crystal; system; theory; remark; binding energy Eb of the hafnium 4f7/2 level with respect to the vacuum level of the surface without adsorbates (calibrated to one measured line) [eV]
hydroxylated monoclinic HfO2(-111), with 2.3 terminal OH and 2.3 bridging OH per nm²; "surface Hf atom (bonded to 6 O, and to N of the adsorbate; 1.8 Å below the adsorbate-free surface's top heavy atom; one of 2 alike) beside the adsorbed product of the step O-Hf(NMe2)3* + H2O → O-Hf(NMe2)2(OH)* + HNMe2 (earlier: Hf(NMe2)4 binds at O-H and loses NMe2 as HNMe2), coverage 0.76 per nm²"; PBEsol ΔSCF on r²SCAN+rVV10 geometries; "its lab check passed, but had no case like this; its calibration, in a metal, may not carry over; the product may have lower forms; less sure for a transition metal in a compound"; 20.97